Task: estimate the r2SCAN+rVV10//rev-vdW-DF2 result for the reaction 2 MoOCl4(g) + 7/6 Si3H8(g) → MoSi2(s) + MoO2Cl2(g) + 3/2 SiCl4(g) + 14/3 H2(g) (remark: this method missed its lab check, putting depositions too far uphill).
Answer: reaction energy without zero-point or thermal corrections -5.99 eV, Gibbs free energy of reaction at 200 °C and 1 bar partial pressure of each gas -7.95 eV, Gibbs free energy of reaction at 300 °C and 1 bar partial pressure of each gas -8.32 eV and Gibbs free energy of reaction at 400 °C and 1 bar partial pressure of each gas -8.69 eV

Q: What does rev-vdW-DF2 give for the reaction Mo(PF3)6(g) + 18 CH3CH(CH3)OH(g) → Mo(s) + 18 CH3C(CH3)O(g) + 6 PH3(g) + 18 HF(g) (remark: this method missed its lab check, putting depositions too far uphill)?
A: The reaction energy without zero-point or thermal corrections is 24.67 eV, the Gibbs free energy of reaction at 200 °C and 1 bar partial pressure of each gas is 3.34 eV, the Gibbs free energy of reaction at 300 °C and 1 bar partial pressure of each gas is -0.42 eV and the Gibbs free energy of reaction at 400 °C and 1 bar partial pressure of each gas is -4.18 eV.

Q: What does r2SCAN+rVV10//rev-vdW-DF2 give for the reaction Ni(tmeda)Cl2(g) + 5/2 SiH3N(CH3)2(g) → NiSi2(s) + tmeda(g) + 1/2 SiCl4(g) + 5/2 CH3NCH2(g) + 5 H2(g) (tmeda: tetramethylethylenediamine) (remark: this method missed its lab check, putting depositions too far uphill)?
A: The reaction energy without zero-point or thermal corrections is 2.41 eV, the Gibbs free energy of reaction at 200 °C and 1 bar partial pressure of each gas is -1.61 eV, the Gibbs free energy of reaction at 300 °C and 1 bar partial pressure of each gas is -2.30 eV and the Gibbs free energy of reaction at 400 °C and 1 bar partial pressure of each gas is -3.00 eV.

Q: What does r2SCAN+rVV10//rev-vdW-DF2 give for the reaction Rh(CH2CHCH2)3(g) + 18 N2O(g) → Rh(s) + 9 CO2(g) + 15/2 H2(g) + 18 N2(g) (remark: this method missed its lab check, putting depositions too far uphill)?
A: The reaction energy without zero-point or thermal corrections is -42.72 eV, the Gibbs free energy of reaction at 200 °C and 1 bar partial pressure of each gas is -54.92 eV, the Gibbs free energy of reaction at 300 °C and 1 bar partial pressure of each gas is -57.03 eV and the Gibbs free energy of reaction at 400 °C and 1 bar partial pressure of each gas is -59.18 eV.

Task: estimate the optB88-vdW//rev-vdW-DF2 result for the reaction 2 Ru(EtCp)2(g) + 3 SiH2I2(g) → Ru2Si3(s) + 4 cyclo[C(CHCH3)CHCHCHCH](g) + 5 H2(g) + 3 I2(g) (remark: this method missed its lab check, putting depositions too far uphill).
Answer: reaction energy without zero-point or thermal corrections 5.49 eV, Gibbs free energy of reaction at 200 °C and 1 bar partial pressure of each gas 0.16 eV, Gibbs free energy of reaction at 300 °C and 1 bar partial pressure of each gas -0.80 eV and Gibbs free energy of reaction at 400 °C and 1 bar partial pressure of each gas -1.76 eV

Q: What does r2SCAN+rVV10//rev-vdW-DF2 give for the reaction Ru(C6H6)(chd)(g) → Ru(s) + 5/3 C6H6(g) + C2H4(g) (chd: 1,3-cyclohexadiene) (remark: this method missed its lab check, putting depositions too far uphill)?
A: The reaction energy without zero-point or thermal corrections is -0.69 eV, the Gibbs free energy of reaction at 200 °C and 1 bar partial pressure of each gas is -2.05 eV, the Gibbs free energy of reaction at 300 °C and 1 bar partial pressure of each gas is -2.31 eV and the Gibbs free energy of reaction at 400 °C and 1 bar partial pressure of each gas is -2.57 eV.

Task: estimate the optB88-vdW//rev-vdW-DF2 result for the reaction 11 Al(C2H5)3(g) + RuF5(g) → RuAl6(s) + 5 Al(C2H5)2F(g) + 23/2 C2H4(g) + 23/2 C2H6(g) (remark: this method missed its lab check, putting depositions too far uphill).
Answer: reaction energy without zero-point or thermal corrections -11.39 eV, Gibbs free energy of reaction at 200 °C and 1 bar partial pressure of each gas -21.38 eV, Gibbs free energy of reaction at 300 °C and 1 bar partial pressure of each gas -23.35 eV and Gibbs free energy of reaction at 400 °C and 1 bar partial pressure of each gas -25.25 eV

Q: What does optB88-vdW//rev-vdW-DF2 give for the reaction Ir(CH2CHCH2)3(g) → Ir(s) + 3 CH2CCH2(g) + 3/2 H2(g) (remark: this method missed its lab check, putting depositions too far uphill)?
A: The reaction energy without zero-point or thermal corrections is 3.25 eV, the Gibbs free energy of reaction at 200 °C and 1 bar partial pressure of each gas is 0.03 eV, the Gibbs free energy of reaction at 300 °C and 1 bar partial pressure of each gas is -0.53 eV and the Gibbs free energy of reaction at 400 °C and 1 bar partial pressure of each gas is -1.08 eV.

Q: What does rev-vdW-DF2 give for the reaction TaI₅(g) + 13/4 SiH₄(g) → TaSi₂(s) + 5/4 SiI₄(g) + 13/2 H₂(g), per TaI₅ consumed (remark: this method missed its lab check, putting depositions too far uphill)?
A: The reaction energy without zero-point or thermal corrections is -1.76 eV, the Gibbs free energy of reaction at 200 °C and 1 bar partial pressure of each gas is -3.59 eV, the Gibbs free energy of reaction at 300 °C and 1 bar partial pressure of each gas is -3.93 eV and the Gibbs free energy of reaction at 400 °C and 1 bar partial pressure of each gas is -4.29 eV.

Q: What does RPBE//rev-vdW-DF2 give for the reaction IrCl(CO)3(g) + 3/2 SiH2Cl2(g) → IrSi(s) + 1/2 SiCl2(g) + 3 CO(g) + 3 HCl(g) (remark: this method missed its lab check, putting depositions too far uphill)?
A: The reaction energy without zero-point or thermal corrections is 2.80 eV, the Gibbs free energy of reaction at 200 °C and 1 bar partial pressure of each gas is 0.06 eV, the Gibbs free energy of reaction at 300 °C and 1 bar partial pressure of each gas is -0.47 eV and the Gibbs free energy of reaction at 400 °C and 1 bar partial pressure of each gas is -0.99 eV.

Task: estimate the rev-vdW-DF2 result for the reaction 2 Ni(Me-amd)2(g) + SiH3CH3(g) → Ni2Si(s) + 2 HMe-amd(g) + 2 CH3NCCH2(g) + 2 CH2NH(g) + 3/2 H2(g) + CH3(g) (HMe-amd: N,N'-dimethylacetamidine, Me-amd: N,N'-dimethylacetamidinate) (remark: this method missed its lab check, putting depositions too far uphill).
Answer: reaction energy without zero-point or thermal corrections 3.63 eV, Gibbs free energy of reaction at 200 °C and 1 bar partial pressure of each gas -0.84 eV, Gibbs free energy of reaction at 300 °C and 1 bar partial pressure of each gas -1.67 eV and Gibbs free energy of reaction at 400 °C and 1 bar partial pressure of each gas -2.50 eV

Task: estimate the RPBE//rev-vdW-DF2 result for the reaction CoCp(CO)2(g) + 1/2 H2(g) → Co(s) + CpH(g) + 2 CO(g) (remark: this method missed its lab check, putting depositions too far uphill).
Answer: reaction energy without zero-point or thermal corrections 1.48 eV, Gibbs free energy of reaction at 200 °C and 1 bar partial pressure of each gas 0.33 eV, Gibbs free energy of reaction at 300 °C and 1 bar partial pressure of each gas 0.10 eV and Gibbs free energy of reaction at 400 °C and 1 bar partial pressure of each gas -0.13 eV

Task: estimate the RPBE//rev-vdW-DF2 result for the reaction Co(CH2CHCH2)(CO)3(g) + Al(CH3)3(g) → CoAl(s) + 3 C2H2(g) + 3 CO(g) + 4 H2(g) (remark: this method missed its lab check, putting depositions too far uphill).
Answer: reaction energy without zero-point or thermal corrections 8.92 eV, Gibbs free energy of reaction at 200 °C and 1 bar partial pressure of each gas 3.00 eV, Gibbs free energy of reaction at 300 °C and 1 bar partial pressure of each gas 1.99 eV and Gibbs free energy of reaction at 400 °C and 1 bar partial pressure of each gas 0.97 eV

Q: What does optB88-vdW//rev-vdW-DF2 give for the reaction Rh(CH2CHCH2)3(g) + Al(C2H5)3(g) → RhAl(s) + 5/2 CH3CHCH2(g) + 15/4 C2H4(g) (remark: this method missed its lab check, putting depositions too far uphill)?
A: The reaction energy without zero-point or thermal corrections is -1.03 eV, the Gibbs free energy of reaction at 200 °C and 1 bar partial pressure of each gas is -4.36 eV, the Gibbs free energy of reaction at 300 °C and 1 bar partial pressure of each gas is -5.01 eV and the Gibbs free energy of reaction at 400 °C and 1 bar partial pressure of each gas is -5.64 eV.

Q: What does RPBE//rev-vdW-DF2 give for the reaction Co(acac)2(g) + 2 SiH3N(CH3)2(g) → CoSi2(s) + 4 C2H2(g) + 2 HCN(g) + 4 CO(g) + 11 H2(g) (acac: acetylacetonate) (remark: this method missed its lab check, putting depositions too far uphill)?
A: The reaction energy without zero-point or thermal corrections is 16.85 eV, the Gibbs free energy of reaction at 200 °C and 1 bar partial pressure of each gas is 2.41 eV, the Gibbs free energy of reaction at 300 °C and 1 bar partial pressure of each gas is -0.06 eV and the Gibbs free energy of reaction at 400 °C and 1 bar partial pressure of each gas is -2.55 eV.

Task: estimate the RPBE//rev-vdW-DF2 result for the reaction Cu(acac)2(g) + 28/9 Al(CH3)3(g) → CuAl2(s) + 10/9 Al(acac)(CH3)2(g) + 8/9 CH2CCHCCH(g) + 16/9 CO(g) + 4/3 H2(g) + 16/3 CH4(g) (acac: acetylacetonate) (remark: this method missed its lab check, putting depositions too far uphill).
Answer: reaction energy without zero-point or thermal corrections -0.58 eV, Gibbs free energy of reaction at 200 °C and 1 bar partial pressure of each gas -4.47 eV, Gibbs free energy of reaction at 300 °C and 1 bar partial pressure of each gas -5.18 eV and Gibbs free energy of reaction at 400 °C and 1 bar partial pressure of each gas -5.88 eV

Task: estimate the rev-vdW-DF2 result for the reaction Ti(CH3CH(CH3)O)4(g) + 2 SiH3CH3(g) → TiSi2(s) + 4 CH3C(CH3)O(g) + 2/3 CH3CCH(g) + 20/3 H2(g) (remark: this method missed its lab check, putting depositions too far uphill).
Answer: reaction energy without zero-point or thermal corrections 7.88 eV, Gibbs free energy of reaction at 200 °C and 1 bar partial pressure of each gas 1.32 eV, Gibbs free energy of reaction at 300 °C and 1 bar partial pressure of each gas 0.19 eV and Gibbs free energy of reaction at 400 °C and 1 bar partial pressure of each gas -0.95 eV

Task: estimate the rev-vdW-DF2 result for the reaction Nb(N(CH3)2)5(g) + 4 SiH3Cl(g) → NbSi2(s) + 5 CH3NCH2(g) + 2 SiCl2(g) + 17/2 H2(g) (remark: this method missed its lab check, putting depositions too far uphill).
Answer: reaction energy without zero-point or thermal corrections 7.15 eV, Gibbs free energy of reaction at 200 °C and 1 bar partial pressure of each gas -0.87 eV, Gibbs free energy of reaction at 300 °C and 1 bar partial pressure of each gas -2.30 eV and Gibbs free energy of reaction at 400 °C and 1 bar partial pressure of each gas -3.75 eV

Q: What does RPBE//rev-vdW-DF2 give for the reaction 3 Ir(acac)(CO)2(g) + 5 SiH3N(CH3)2(g) → Ir3Si5(s) + 3 CH3C(O)CHCCH2(g) + 2 CH3NCH2(g) + 3 HCN(g) + 9 CO(g) + 35/2 H2(g) (acac: acetylacetonate) (remark: this method missed its lab check, putting depositions too far uphill)?
A: The reaction energy without zero-point or thermal corrections is 17.38 eV, the Gibbs free energy of reaction at 200 °C and 1 bar partial pressure of each gas is -3.20 eV, the Gibbs free energy of reaction at 300 °C and 1 bar partial pressure of each gas is -6.74 eV and the Gibbs free energy of reaction at 400 °C and 1 bar partial pressure of each gas is -10.32 eV.

Task: estimate the r2SCAN+rVV10//rev-vdW-DF2 result for the reaction Al3Ti(s) + Ti(CH3)Cl3(g) → TiAl2(s) + TiC(s) + 1/2 [AlCl3]2(g) + 3/2 H2(g) (remark: this method missed its lab check, putting depositions too far uphill).
Answer: reaction energy without zero-point or thermal corrections -1.25 eV, Gibbs free energy of reaction at 200 °C and 1 bar partial pressure of each gas -1.80 eV, Gibbs free energy of reaction at 300 °C and 1 bar partial pressure of each gas -1.87 eV and Gibbs free energy of reaction at 400 °C and 1 bar partial pressure of each gas -1.94 eV

Q: What does optB88-vdW//rev-vdW-DF2 give for the reaction Ta((CH3)3CN)(N(CH3)2)3(g) + 3 AlH3(N(CH3)3)(g) → Al3Ta(s) + (CH3)3CNH2(g) + 3 N(CH3)3(g) + 3 CH3NCH2(g) + 5 H2(g) (remark: this method missed its lab check, putting depositions too far uphill)?
A: The reaction energy without zero-point or thermal corrections is 3.77 eV, the Gibbs free energy of reaction at 200 °C and 1 bar partial pressure of each gas is -1.73 eV, the Gibbs free energy of reaction at 300 °C and 1 bar partial pressure of each gas is -2.77 eV and the Gibbs free energy of reaction at 400 °C and 1 bar partial pressure of each gas is -3.82 eV.

Task: estimate the r2SCAN+rVV10//rev-vdW-DF2 result for the reaction Pt(acac)2(g) + 3 SiH2Cl2(g) → PtSi(s) + 2 CH3C(O)CHCCH2(g) + 2 SiCl2(g) + H2(g) + 2 HCl(g) + 2 H2O(g) (acac: acetylacetonate) (remark: this method missed its lab check, putting depositions too far uphill).
Answer: reaction energy without zero-point or thermal corrections 6.10 eV, Gibbs free energy of reaction at 200 °C and 1 bar partial pressure of each gas 1.93 eV, Gibbs free energy of reaction at 300 °C and 1 bar partial pressure of each gas 1.12 eV and Gibbs free energy of reaction at 400 °C and 1 bar partial pressure of each gas 0.32 eV

Task: estimate the r2SCAN+rVV10//rev-vdW-DF2 result for the reaction WCl6(g) + 2 SiCl4(g) + 7 H2(g) → WSi2(s) + 14 HCl(g) (remark: this method missed its lab check, putting depositions too far uphill).
Answer: reaction energy without zero-point or thermal corrections 6.44 eV, Gibbs free energy of reaction at 200 °C and 1 bar partial pressure of each gas 3.33 eV, Gibbs free energy of reaction at 300 °C and 1 bar partial pressure of each gas 2.67 eV and Gibbs free energy of reaction at 400 °C and 1 bar partial pressure of each gas 2.03 eV

Q: What does r2SCAN+rVV10//rev-vdW-DF2 give for the reaction Ti(N(CH3)2)4(g) + 3 [Al(CH3)2Cl]2(g) + 5/2 H2(g) → Al3Ti(s) + 3 Al(CH3)Cl2(g) + 4 CH3NCH2(g) + 9 CH4(g) (remark: this method missed its lab check, putting depositions too far uphill)?
A: The reaction energy without zero-point or thermal corrections is 3.84 eV, the Gibbs free energy of reaction at 200 °C and 1 bar partial pressure of each gas is -2.28 eV, the Gibbs free energy of reaction at 300 °C and 1 bar partial pressure of each gas is -3.52 eV and the Gibbs free energy of reaction at 400 °C and 1 bar partial pressure of each gas is -4.73 eV.

Q: What does RPBE//rev-vdW-DF2 give for the reaction 3 MoO2Cl2(g) + 5 Si2Cl6(g) + 6 H2(g) → Mo3Si(s) + 9 SiCl4(g) + 6 H2O(g) (remark: this method missed its lab check, putting depositions too far uphill)?
A: The reaction energy without zero-point or thermal corrections is -3.70 eV, the Gibbs free energy of reaction at 200 °C and 1 bar partial pressure of each gas is -3.18 eV, the Gibbs free energy of reaction at 300 °C and 1 bar partial pressure of each gas is -3.26 eV and the Gibbs free energy of reaction at 400 °C and 1 bar partial pressure of each gas is -3.31 eV.

Q: What does optB88-vdW//rev-vdW-DF2 give for the reaction 6 AlH3(N(CH3)3)(g) + 1/2 [ScI3]2(g) → Al3Sc(s) + 3 AlI(g) + 6 N(CH3)3(g) + 9 H2(g) (remark: this method missed its lab check, putting depositions too far uphill)?
A: The reaction energy without zero-point or thermal corrections is 5.54 eV, the Gibbs free energy of reaction at 200 °C and 1 bar partial pressure of each gas is -1.81 eV, the Gibbs free energy of reaction at 300 °C and 1 bar partial pressure of each gas is -3.23 eV and the Gibbs free energy of reaction at 400 °C and 1 bar partial pressure of each gas is -4.67 eV.

Q: What does RPBE//rev-vdW-DF2 give for the reaction Co(CO)3(NO)(g) → Co(s) + C(s) + 2 CO2(g) + 1/2 N2(g) (remark: this method missed its lab check, putting depositions too far uphill)?
A: The reaction energy without zero-point or thermal corrections is -2.60 eV, the Gibbs free energy of reaction at 200 °C and 1 bar partial pressure of each gas is -3.25 eV, the Gibbs free energy of reaction at 300 °C and 1 bar partial pressure of each gas is -3.38 eV and the Gibbs free energy of reaction at 400 °C and 1 bar partial pressure of each gas is -3.51 eV.

Q: What does optB88-vdW//rev-vdW-DF2 give for the reaction RhCp(CO)2(g) → Rh(s) + 19/4 C(s) + CO2(g) + 5/4 CH4(g) (remark: this method missed its lab check, putting depositions too far uphill)?
A: The reaction energy without zero-point or thermal corrections is -3.52 eV, the Gibbs free energy of reaction at 200 °C and 1 bar partial pressure of each gas is -3.95 eV, the Gibbs free energy of reaction at 300 °C and 1 bar partial pressure of each gas is -4.04 eV and the Gibbs free energy of reaction at 400 °C and 1 bar partial pressure of each gas is -4.11 eV.

Task: estimate the optB88-vdW//rev-vdW-DF2 result for the reaction 1/2 Ru(s) + N2O(g) → 1/2 RuO2(s) + N2(g) (remark: not checked against measurements).
Answer: reaction energy without zero-point or thermal corrections -2.26 eV, Gibbs free energy of reaction at 200 °C and 1 bar partial pressure of each gas -2.21 eV, Gibbs free energy of reaction at 300 °C and 1 bar partial pressure of each gas -2.19 eV and Gibbs free energy of reaction at 400 °C and 1 bar partial pressure of each gas -2.17 eV

Q: What does r2SCAN+rVV10//rev-vdW-DF2 give for the reaction Ru(tmm)(CO)3(g) + SiH4(g) → RuSi(s) + 2 C2H4(g) + 3 CO(g) + H2(g) (tmm: trimethylenemethane) (remark: this method missed its lab check, putting depositions too far uphill)?
A: The reaction energy without zero-point or thermal corrections is 1.40 eV, the Gibbs free energy of reaction at 200 °C and 1 bar partial pressure of each gas is -1.50 eV, the Gibbs free energy of reaction at 300 °C and 1 bar partial pressure of each gas is -2.08 eV and the Gibbs free energy of reaction at 400 °C and 1 bar partial pressure of each gas is -2.65 eV.

Task: estimate the optB88-vdW//rev-vdW-DF2 result for the reaction 3/2 [RhCl(PF3)2]2(g) + 11/2 SiH4(g) → Rh3Si4(s) + 6 PF3(g) + 3/2 SiCl2(g) + 11 H2(g) (remark: this method missed its lab check, putting depositions too far uphill).
Answer: reaction energy without zero-point or thermal corrections -2.01 eV, Gibbs free energy of reaction at 200 °C and 1 bar partial pressure of each gas -10.11 eV, Gibbs free energy of reaction at 300 °C and 1 bar partial pressure of each gas -11.61 eV and Gibbs free energy of reaction at 400 °C and 1 bar partial pressure of each gas -13.13 eV

Task: estimate the optB88-vdW//rev-vdW-DF2 result for the reaction Mo(s) + MoI4(g) → 2 MoI2(s) (remark: this method missed its lab check, putting depositions too far uphill).
Answer: reaction energy without zero-point or thermal corrections -2.86 eV, Gibbs free energy of reaction at 200 °C and 1 bar partial pressure of each gas -1.66 eV, Gibbs free energy of reaction at 300 °C and 1 bar partial pressure of each gas -1.43 eV and Gibbs free energy of reaction at 400 °C and 1 bar partial pressure of each gas -1.20 eV